Calculated properties

TASK on r2SCAN geometries predicts that GaP (F-43m) with C replacing 3.12% of the Ga atoms (7.7×10²⁰ cm⁻³) (periodic array of neutral dopants, at the undoped r2SCAN lattice, no spin-orbit coupling) (remark: not checked against measurements) has a calculated mean energy of the minority-spin impurity band in the gap (above the valence band edge) of 1.75 eV, a calculated bottom of the minority-spin impurity band in the gap (above the valence band edge) of 1.34 eV, a calculated top of the minority-spin impurity band in the gap (above the valence band edge) of 1.87 eV, a filling of the minority-spin impurity band in the gap of 25 %, a share on C of the minority-spin impurity band in the gap of 20 % and a share on C's neighbors of the minority-spin impurity band in the gap of 35 %. TASK on r2SCAN geometries gives AlSb (F-43m) with Ge replacing 1.56% of the Al atoms (2.7×10²⁰ cm⁻³) (periodic array of neutral dopants, at the undoped r2SCAN+rVV10 lattice, no spin-orbit coupling) (remark: not checked against measurements) a calculated mean energy of the minority-spin impurity band in the gap (above the valence band edge) of 1.65 eV, a calculated bottom of the minority-spin impurity band in the gap (above the valence band edge) of 1.38 eV, a calculated top of the minority-spin impurity band in the gap (above the valence band edge) of 1.73 eV, a filling of the minority-spin impurity band in the gap of 5 %, a share on Ge of the minority-spin impurity band in the gap of 22 % and a share on Ge's neighbors of the minority-spin impurity band in the gap of 51 %. TASK on r2SCAN geometries predicts that ZnSe (space group F-43m) doped with Sb to 1.4×10²¹ cm⁻³ (6.25% substitution of Se) (periodic array of neutral dopants, at the undoped r2SCAN lattice, no spin-orbit coupling) (remark: not checked against measurements; its carriers are neither clearly free nor bound; the valence band edge is ill-defined) has a calculated mean energy of the minority-spin impurity band in the gap (above the valence band edge) of 0.32 eV, a calculated bottom of the minority-spin impurity band in the gap (above the valence band edge) of 0.07 eV, a calculated top of the minority-spin impurity band in the gap (above the valence band edge) of 0.63 eV, a filling of the minority-spin impurity band in the gap of 75 %, a share on Sb of the minority-spin impurity band in the gap of 40 % and a share on Sb's neighbors of the minority-spin impurity band in the gap of 19 %. TASK on r2SCAN geometries gives 3C-SiC (F-43m) with Tl on 3.12% of the Si sites (1.5×10²¹ cm⁻³) (periodic array of neutral dopants, at the undoped r2SCAN lattice, no spin-orbit coupling) (remark: not checked against measurements; its carriers are neither clearly free nor bound; the valence band edge is ill-defined) a calculated mean energy of the minority-spin impurity band in the gap (above the valence band edge) of 0.25 eV, a calculated bottom of the minority-spin impurity band in the gap (above the valence band edge) of 0.11 eV, a calculated top of the minority-spin impurity band in the gap (above the valence band edge) of 0.39 eV, a filling of the minority-spin impurity band in the gap of 52 %, a share on Tl of the minority-spin impurity band in the gap of 14 % and a share on Tl's neighbors of the minority-spin impurity band in the gap of 31 %. DFT-r2SCAN gives InGaZnO4:Te (R3m, 11.1% substitution on the Ga site, [Te] = 1.4×10²¹ cm⁻³) (crystal with Ga and Zn in separate layers, periodic array of neutral dopants, at the undoped r2SCAN lattice, site symmetry m, no spin-orbit coupling) (remark: not checked against measurements; another form is close in energy, and other methods may prefer it) a calculated mean energy of the minority-spin impurity band in the gap (above the valence band edge) of 0.54 eV, a calculated bottom of the minority-spin impurity band in the gap (above the valence band edge) of 0.23 eV, a calculated top of the minority-spin impurity band in the gap (above the valence band edge) of 0.61 eV, a filling of the minority-spin impurity band in the gap of 100 %, a share on Te of the minority-spin impurity band in the gap of 23 % and a share on Te's neighbors of the minority-spin impurity band in the gap of 54 %. DFT-r2SCAN predicts that heavily indium-doped 4H-SiC (P6_3mc) with 1.56% silicon-site substitution (7.6×10²⁰ cm⁻³) (periodic array of neutral dopants, site beside 4 C (hexagonal), at the undoped r2SCAN lattice, site symmetry 3m, no spin-orbit coupling) (remark: not checked against measurements; another form is close in energy, and other methods may prefer it; its carriers are neither clearly free nor bound; the valence band edge is ill-defined) has a calculated mean energy of the minority-spin impurity band in the gap (above the valence band edge) of 0.07 eV, a calculated bottom of the minority-spin impurity band in the gap (above the valence band edge) of -0.02 eV, a calculated top of the minority-spin impurity band in the gap (above the valence band edge) of 0.18 eV, a filling of the minority-spin impurity band in the gap of 47 %, a share on In of the minority-spin impurity band in the gap of 10 % and a share on In's neighbors of the minority-spin impurity band in the gap of 25 %.